Simulation summary

| Compound | Theory | Remark | Result |
|---|---|---|---|
| CsCl-type LiTl(100) covered by cubic TiC(100) | r²SCAN+rVV10 | - | work of separation 1.49 J/m²; shortest distance across 2.11 Å; contact potential 1.98 eV |
| Pt(001) on YOF(0001) (rhombohedral oxyfluoride structure) | r²SCAN+rVV10 | this method failed a lab check: a work of adhesion's change between two substrates | work of separation 0.550 J/m²; work of adhesion (at most twice the metal's surface energy) 0.550 J/m²; contact angle 141 degrees |
| antifluorite Li₂O(111) covered by hexagonal Cd(0001) | r²SCAN+rVV10 | this method failed a lab check: work of separation | work of separation 0.445 J/m² |
| hexagonal AlN(112̄0) covered by antiperovskite K₃OI(110) | r²SCAN+rVV10 | - | work of separation 0.295 J/m²; shortest distance across 2.87 Å; interface dipole -1.06 eV |
| cubic CdTe(100) covered by monoclinic HfO₂(111̄) | r²SCAN+rVV10 | - | work of separation 0.472 J/m²; shortest distance across 2.36 Å; interface dipole -0.499 eV |
| Fm-3m Pb(100) on I4/mmm WSi2(001) | r²SCAN+rVV10 | - | work of separation 1.76 J/m²; shortest distance across 2.77 Å; contact potential -0.802 eV |
| I4/mmm Ba3In2O6(001) on Fm-3m SnTe(100) | r²SCAN+rVV10 | - | work of separation 0.565 J/m²; shortest distance across 2.19 Å; interface dipole -2.05 eV |
| hexagonal Ti(0001) covered by hexagonal Ru₇B₃(0001) | r²SCAN+rVV10 | - | work of separation 6.12 J/m²; shortest distance across 2.41 Å; contact potential -0.0335 eV |
| α-W(111) covered by trigonal ZrTe₂(0001), lattice match 4 | r²SCAN+rVV10 | - | work of separation 1.67 J/m²; shortest distance across 2.57 Å; contact potential 0.718 eV |
| β-Mg₂Si(110) covered by cubic Ir(110), lattice match 2 | r²SCAN+rVV10 | this method failed a lab check: work of separation | work of separation 4.03 J/m² |
| bcc Cr(110) covered by tetragonal Sn(100) | r²SCAN+rVV10 | - | work of separation 2.74 J/m²; shortest distance across 2.76 Å; contact potential -0.727 eV |
| Pm-3m Cu3Au(100) on P4/nmm WO3(001) | r²SCAN+rVV10 | this method failed a lab check: work of separation | work of separation 1.13 J/m² |